Computed values

Q: What does DFT-HSE06 give for a carbon substitutional on oxygen neighboring a titanium substitutional on hafnium in monoclinic hafnium dioxide in P21/c (charge -1, spin 1/2, on the O site with 4 Hf at a mean 2.20 Å, about C1 symmetry, nucleus: Hf with 6 O at 2.03 to 2.28 Å and 1 C at 2.25 Å, 2.25 Å from the atom with the most spin) (remark: hardly checked against measurements for such a metal; this charge is never the stable one; the isotropic part lacks core polarization)?
A: The isotropic hyperfine coupling constant of ¹⁷⁷Hf is 30.1 MHz and the axial part (A∥ − A_iso)/2 of the ¹⁷⁷Hf hyperfine tensor is 4.43 MHz.